Simulation summary

N2OS3 (Cc) | HSE06 | theoretical energy gap: 2.99 eV
S5SeZr2 (Pm) | r2SCAN+rVV10 | atomic volume: 21.6 A^3/atom
CGa2Mn6 (Fm-3m) | r2SCAN, quasi-harmonic to first order | mean linear thermal expansion coefficient at 300 K from r2SCAN: 12.58 ppm/°C | average linear thermal expansion coefficient from 300 to 1000 K calculated with r2SCAN: 13.4 ppm/°C | r2SCAN Grüneisen parameter γ at 300 K: 1.30 | thermal pressure coefficient αK_T at 300 K calculated with r²SCAN: 3.70 MPa/K
Cr2Ga4O9 (P-3c1) | r2SCAN | highest magnetic moment on any atom: 2.39 Bohr magnetons | μ0M: 0.00 T | lowest energy among non-FM spin configurations, referenced to FM: -28 meV per magnetic atom
1:2 ordered perovskite Ba3MgNb2O9 | r2SCAN | lattice thermal conductivity along the most conductive direction at 300 K (r2SCAN): 5.27 W/m·K
open-framework Si (Si24) | HSE06 | theoretical energy gap: 1.03 eV [experiment: band gap = 1.3 eV (Si24, orthorhombic, direct, approximate value)]
TiFeCoAl (F-43m) | Boltzmann equation in r2SCAN | r2SCAN BTE coherent share of κ_lat at 300 K: 0.00 % | r2SCAN Boltzmann-transport lattice thermal conductivity anisotropy (highest/lowest direction) at 300 K: 1.00 | lowest directional κL at 300 K (r2SCAN, phonon BTE): 71.97 W/m·K | mean phonon Γ/ω at 300 K (r2SCAN BTE): 0.20 % | r²SCAN-calculated mean κph at 300 K: 71.97 W/m·K
N5Zr6 (C2/m) | r2SCAN | ħω_p (r²SCAN): 3.82 eV | electrical resistivity of a square nanowire 8 nm wide at 300 K (r2SCAN): 53.8 μΩ cm | phonon contribution to the resistivity at 77 K (Ziman formula, r2SCAN meta-GGA): 3.61 μΩ cm | Drude relaxation time at 300 K (r2SCAN): 7.9 fs | temperature coefficient of the phonon-limited resistivity at 300 K in r2SCAN: 0.439 % per K | resistivity anisotropy ρ_max/ρ_min (r2SCAN): 1.42